{"compound": "Ni₉Al₂Sb", "space_group": "P4/mmm, #123", "method": "r²SCAN", "volume [Å³/atom]": 11.5}
{"compound": "Co₃Rh₄", "space_group": "I4/mmm, #139", "method": "r²SCAN", "interband ε2 (3 eV)": 17, "interband ε2 (5 eV)": 5.2}
{"compound": "SrLaMg2Co", "space_group": "P4/mmm", "method": "r²SCAN", "mean Bader basin volume (Sr) [Å³]": 25.6, "mean Bader basin volume (La) [Å³]": 29.8, "mean Bader basin volume (Mg) [Å³]": 19.4, "mean Bader basin volume (Co) [Å³]": 47.4}
{"compound": "Ba₈Bi₄O₁₇", "space_group": "Cm, #8", "method": "r²SCAN+SOC", "valence spin splitting [meV]": 0.00, "conduction spin splitting [meV]": 7, "conduction spin splitting coefficient α [eV Å]": 0.10}
{"compound": "Sc₂AuGa", "space_group": "P4/mmm, #123", "method": "r²SCAN", "interband ε2 (0.5 eV)": 19, "interband ε2 (0.75 eV)": 17, "interband ε2 (1 eV)": 24, "interband ε2 (1.25 eV)": 19, "interband ε2 (1.5 eV)": 15, "interband ε2 (2 eV)": 13}
{"compound": "CaPu₂F₇", "space_group": "R3̄m, #166", "method": "r²SCAN", "nearest neighbours (Ca–F) [Å]": 2.28, "nearest neighbours (Pu–F) [Å]": 2.29}
{"compound": "La₂TiCuAs₂O₂", "space_group": "P4̄m2, #115", "method": "r²SCAN", "electrons per atom (filled shells, La 5d)": 1.4, "band centre from the Fermi level (filled shells, La 5d) [eV]": -4.74, "electrons per atom (filled shells, La 4f)": 0.2, "band centre from the Fermi level (filled shells, La 4f) [eV]": -3.98, "electrons per atom (filled shells, Ti 3d)": 2.9, "band centre from the Fermi level (filled shells, Ti 3d) [eV]": -2.37}
{"compound": "Ag₂BiGaS₄", "space_group": "Pmn2₁, #31", "method": "r²SCAN", "distance to the next valence band [eV]": 0.00}
{"compound": "CaAgBi", "space_group": "P6₃/mmc, #194", "method": "r²SCAN+rVV10", "interband ε2 (0.5 eV)": 5.7, "interband ε2 (0.75 eV)": 6.4, "interband ε2 (1 eV)": 7.3, "interband ε2 (1.25 eV)": 7.8, "interband ε2 (1.5 eV)": 7.0, "interband ε2 (2 eV)": 30}
{"compound": "K₂PdTeS", "space_group": "Imm2, #44", "method": "r²SCAN+rVV10", "theoretical band gap [eV]": 1.06}
{"compound": "K₂NiAs₂", "space_group": "Cmcm, #63", "method": "r²SCAN+rVV10", "electrons per atom (filled shells, As 4p)": 4.0, "band centre from the valence band top (filled shells, As 4p) [eV]": -3.16}
{"compound": "MgHfAu4", "space_group": "C2/m", "method": "r²SCAN", "mean interband ε2 from 800 to 2500 nm": 21}
{"compound": "Ce6ZnSi2S14", "space_group": "P3", "method": "r²SCAN", "magnetisation [T]": 0.13}
{"compound": "Ba₄InSn₃", "space_group": "Pmm2, #25", "method": "r²SCAN", "bulk modulus [GPa]": 29}
{"compound": "CdAuO₂", "space_group": "P1̄, #2", "method": "r²SCAN", "energy above hull [meV/atom]": 53, "cohesive energy [eV/atom]": 3.25, "density [g/cm³]": 9.82, "formation energy with spin-orbit coupling [eV/atom]": -0.714}
{"compound": "Ac₃AuO₆", "space_group": "P2/m, #10", "method": "r²SCAN", "formation energy [eV/atom]": -2.87}
{"compound": "carbon oxysulfide", "space_group": "R3m, #160", "method": "r²SCAN+rVV10", "nearest neighbours (C–O) [Å]": 1.16, "nearest neighbours (C–S) [Å]": 1.56}
{"compound": "RbK₃Zn₂Pb₂", "space_group": "Pm, #6", "method": "r²SCAN", "electron mass (along b) [m_e]": 0.44, "electron mass (at 10° from [10−1]) [m_e]": 0.62, "electron mass (at 13° from [101]) [m_e]": 1.4}
{"compound": "MgPd₃Au₂", "space_group": "Cmmm, #65", "method": "r²SCAN", "nearest neighbours (Pd–Au) [Å]": 2.77, "nearest neighbours (Mg–Pd) [Å]": 2.79}
{"compound": "Ca3PuS4", "space_group": "P4/mmm", "method": "r²SCAN", "magnetic moment [μB/atom]": 0.00}
{"compound": "RbCoH₃", "space_group": "P6₃/mmc, #194", "method": "r²SCAN", "colour CIELAB (L*)": 39, "colour CIELAB (a*)": 13, "colour CIELAB (b*)": 9, "colour CIELAB (C*)": 16}
{"compound": "NbMoGaC", "space_group": "P6₃mc, #186", "method": "r²SCAN", "formation energy [eV/atom]": -0.37}
{"compound": "La₃Co₂(CN)₂N", "space_group": "I4/mmm, #139", "method": "r²SCAN", "reflectance (450 nm) [%]": 37, "reflectance (550 nm) [%]": 37, "reflectance (633 nm) [%]": 37, "reflectance (650 nm) [%]": 37}
{"compound": "Ba₃Cu₂HgO₆", "space_group": "P4/mmm, #123", "method": "r²SCAN", "hole mass (in the ab plane) [m_e]": 0.33}
{"compound": "strontium hexafluoroarsenate", "space_group": "I4̄2d, #122", "method": "r²SCAN", "formation energy [eV/atom]": -2.73}
{"compound": "Sc3Co2Si4", "space_group": "C2/m", "method": "r²SCAN", "unscreened plasma energy of free electrons [eV]": 2.77, "least unscreened plasma energy over polarisations [eV]": 1.94, "lowest plasmon [eV]": 17.54, "sunlight absorbed by an opaque piece [%]": 48, "daylight through a 10 nm film [%]": 26, "width of hyperbolic range [eV]": 0.00}
{"compound": "In₃AsP₂", "space_group": "Cc, #9", "method": "r²SCAN+rVV10 shifted to the HSE06 gap", "theoretical onset above band gap [eV]": 0.05, "onset of direct absorption at 10 per μm [eV]": 2.45, "direct absorption at 589 nm [per μm]": 6.5, "efficiency of an ideal solar cell 0.5 μm thick by direct absorption [%]": 30.0}
{"compound": "Ta₂Nb₂Pd", "space_group": "I4/mmm, #139", "method": "r²SCAN", "states at the Fermi level per eV per atom of its element (Ta 5d)": 0.99, "states at the Fermi level per eV per atom of its element (Nb 4d)": 0.53, "states at the Fermi level per eV per atom of its element (Pd 4d)": 0.36}
{"compound": "In₂(BF₄)F", "space_group": "Cm, #8", "method": "r²SCAN+rVV10", "elastic constant (C46) [GPa]": 0.7}
{"compound": "RbVF₄·2H₂O", "space_group": "C2/c, #15", "method": "r²SCAN+U", "mean Bader basin volume (Rb) [Å³]": 26.3, "mean Bader basin volume (V) [Å³]": 7.9, "mean Bader basin volume (O) [Å³]": 17.3, "mean Bader basin volume (H) [Å³]": 1.5, "mean Bader basin volume (F) [Å³]": 16.2}
{"compound": "PrCo₂B₂", "space_group": "I4/mmm, #139", "method": "r²SCAN", "mean Bader charge (Pr) [e]": 1.57, "mean Bader charge (Co) [e]": -0.17, "mean Bader charge (B) [e]": -0.62}
{"compound": "YMgZnGa", "space_group": "F-43m", "method": "r²SCAN", "interband ε2 (3 eV)": 19, "interband ε2 (5 eV)": 4.7}